formula, symmetry, functional, remark, result
triclinic KBiI3O10H, "P-1, triclinic", r2SCAN, -, band gap Eg neglecting spin-orbit coupling (r2SCAN) 3.62 eV
rhombohedral Ti8NiCu3S16, "R3m, rhombohedral", r2SCAN, -, copper 3d occupation number per atom 9.6; centre of gravity of the occupied Cu 3d states with respect to the Fermi energy -2.67 eV; nickel 3d occupation number per atom 8.8; centre of gravity of the occupied Ni 3d states with respect to the Fermi energy -1.53 eV; titanium 3d occupation number per atom 2.7; centre of gravity of the occupied Ti 3d states with respect to the Fermi energy -3.33 eV
Rb2KPaSe4, P2/m, r2SCAN+rVV10, -, splitting of the top two valence bands 0.25 eV
tetragonal Cr4AlPdS8, "I-4m2, tetragonal", r2SCAN shifted to the HSE06 gap, -, theoretical excess of the optical onset over the energy gap 0.05 eV; direct absorption onset at α = 10 μm⁻¹ 1.78 eV; direct absorption coefficient at 589 nm 5.3 per μm; η_max of an ideal 0.5 μm thick solar cell (direct transitions only) 29.6 %
Zr4AuC2As, P-6m2, r2SCAN, -, average interband contribution to Im(ε) in the 800–2500 nm range 40
orthorhombic ZnBa2SbSe5, "Cmc2_1, orthorhombic", r2SCAN+rVV10, -, antimony 5p occupation number per atom 2.5; selenium 4p occupation number per atom 5.0; centre of gravity of the occupied Se 4p states with respect to the Fermi energy -1.95 eV
tetragonal Sc3As, "I-4, tetragonal", r2SCAN, -, number of electrons per f.u. not assigned to any atom 0.02
YbFe6Ga6, Immm, r2SCAN, "metallic, and in good metals electrons carry most of the heat", ratio of bulk modulus to shear modulus 1.67; longitudinal acoustic velocity 5.15 km s⁻¹; transverse sound velocity 2.97 km s⁻¹; Debye sound velocity vD 3.30 km s⁻¹; θD 407 K; lower limit of lattice thermal conductivity 1.1 W m⁻¹ K⁻¹
tetragonal RhFeCaGe2, "I-4m2, tetragonal", r2SCAN, -, maximum ρλ over the transport axes 47.9 ×10⁻¹⁶ Ω m²
triclinic C14H4Br10, "P-1, triclinic", r2SCAN+rVV10 shifted to the HSE06 gap, -, direct absorption onset at α = 1 μm⁻¹ 4.08 eV; theoretical excess of the optical onset over the energy gap 0.61 eV; direct absorption onset at α = 10 μm⁻¹ 4.58 eV; direct absorption coefficient at 589 nm 0.00 per μm; η_max of an ideal 0.5 μm thick solar cell (direct transitions only) 0.1 %
monoclinic TlNpO5P, "C2/c, monoclinic", r2SCAN+U, -, ⟨q_Bader⟩(Tl) 0.80 e; ⟨q_Bader⟩(Np) 2.62 e; ⟨q_Bader⟩(P) 3.87 e; ⟨q_Bader⟩(O) -1.46 e
akatoreite (Mn9Al2Si8O32H8), -, r2SCAN+U, -, "silicon 3p occupation number per atom 0.9; silicon 3p band centre (filled states only, valence band top at zero) -5.93 eV; oxygen 2p occupation number per atom 5.2; oxygen 2p band centre (filled states only, valence band top at zero) -4.36 eV"
CoPt5, C2/m, r2SCAN, -, density of states at the Fermi level with spin-orbit coupling 0.78 per eV per atom; atomization energy per atom with SOC 5.14 eV/atom
Heusler AlNbNi2, -, r2SCAN, -, nickel 3d occupation number per atom 8.8; centre of gravity of the occupied Ni 3d states with respect to the Fermi energy -2.30 eV; niobium 4d occupation number per atom 4.4; centre of gravity of the occupied Nb 4d states with respect to the Fermi energy -3.16 eV; aluminum 3p occupation number per atom 2.5; centre of gravity of the occupied Al 3p states with respect to the Fermi energy -3.66 eV
tetragonal BiIn2Mg9, "P4/mmm, tetragonal", r2SCAN, -, indium 5s occupation number per atom 1.7; centre of gravity of the occupied In 5s states with respect to the Fermi energy -5.64 eV; indium 5p occupation number per atom 3.6; centre of gravity of the occupied In 5p states with respect to the Fermi energy -2.48 eV; bismuth 6s occupation number per atom 1.9; centre of gravity of the occupied Bi 6s states with respect to the Fermi energy -11.49 eV
Sc8FeSn2, Immm, r2SCAN, -, tin 5p occupation number per atom 3.5; centre of gravity of the occupied Sn 5p states with respect to the Fermi energy -2.79 eV
EuRh(PO4)2, C2/m, r2SCAN, -, orbital-resolved DOS at EF for Eu 5d (eV⁻¹ per Eu atom) 0.011; orbital-resolved DOS at EF for Eu 4f (eV⁻¹ per Eu atom) 4.27; orbital-resolved DOS at EF for Rh 4d (eV⁻¹ per Rh atom) 1.08; orbital-resolved DOS at EF for P 3p (eV⁻¹ per P atom) 0.011; orbital-resolved DOS at EF for O 2p (eV⁻¹ per O atom) 0.14
CaAgBiSe3, P21/m, r2SCAN+rVV10, -, mean Bader basin volume V_Bader of Ag 19.3 Å³; mean Bader basin volume V_Bader of Ca 14.5 Å³; mean Bader basin volume V_Bader of Bi 22.6 Å³; mean Bader basin volume V_Bader of Se 32.2 Å³
monoclinic ZnMg2S3, "Cc, monoclinic", r2SCAN, -, C46 -10.5 GPa
monoclinic RhCo2S4, "C2/m, monoclinic", HSE06, -, theoretical E_gap 0.00 eV
hexagonal MgY2N, "P6_3/mmc, hexagonal", r2SCAN, -, d(log moment)/d(log volume) 0.26; hydrostatic bulk modulus 64.3 GPa
Pt7InSi2, I4/mmm, r2SCAN, -, density of states at the Fermi level with spin-orbit coupling 0.29 per eV per atom
tetragonal Al4ZnAu3Y2, "P-4m2, tetragonal", r2SCAN, "metallic, and in good metals electrons carry most of the heat", ratio of bulk modulus to shear modulus 2.62; longitudinal acoustic velocity 4.45 km s⁻¹; transverse sound velocity 2.24 km s⁻¹; Debye sound velocity vD 2.51 km s⁻¹; θD 279 K; lower limit of lattice thermal conductivity 0.69 W m⁻¹ K⁻¹
LiCaUBr6, P-31c, r2SCAN+U shifted to the HSE06 gap, -, direct absorption onset at α = 1 μm⁻¹ 3.18 eV; theoretical excess of the optical onset over the energy gap 0.01 eV; direct absorption onset at α = 10 μm⁻¹ 3.51 eV; direct absorption coefficient at 589 nm 0.00 per μm; η_max of an ideal 0.5 μm thick solar cell (direct transitions only) 2.7 %
Hf4SnGeN2, P-6m2, r2SCAN, -, heat of formation -1.14 eV/atom
YRu2CP, Cmcm, r2SCAN, "metallic, and in good metals electrons carry most of the heat", ratio of bulk modulus to shear modulus 2.35; longitudinal acoustic velocity 6.47 km s⁻¹; transverse sound velocity 3.37 km s⁻¹; Debye sound velocity vD 3.77 km s⁻¹; θD 460 K; lower limit of lattice thermal conductivity 1.2 W m⁻¹ K⁻¹
rhombohedral PaSc3Li4S8, "R-3m, rhombohedral", r2SCAN, -, density of states at the Fermi level with spin-orbit coupling 0.40 per eV per atom
KEuFeH6, F-43m, r2SCAN, -, electron effective mass 38.00 m₀
rhombohedral HgSr2I4, "R-3m, rhombohedral", r2SCAN+rVV10, -, electron eff. mass (ab plane) 0.56 m₀
CaSc2VO6, P1, r2SCAN+U, -, shortest V–O distance 1.83 Å; shortest Sc–O distance 2.02 Å; shortest Ca–O distance 2.22 Å
trigonal Ir8LaCa3, "P3m1, trigonal", r2SCAN, -, orbital-resolved DOS at EF for Ca 3d (eV⁻¹ per Ca atom) 0.14; orbital-resolved DOS at EF for La 5d (eV⁻¹ per La atom) 0.27; orbital-resolved DOS at EF for La 4f (eV⁻¹ per La atom) 0.049; orbital-resolved DOS at EF for Ir 5d (eV⁻¹ per Ir atom) 0.72
trigonal BiBaAtO6, "P312, trigonal", r2SCAN shifted to the HSE06 gap+SOC, -, static index of refraction (electronic only) 2.17; high-frequency dielectric constant 4.70; index of refraction n for 589 nm light 2.31; double refraction at long wavelengths 0.172; birefringence (λ = 589 nm) 0.225; Vd 8.5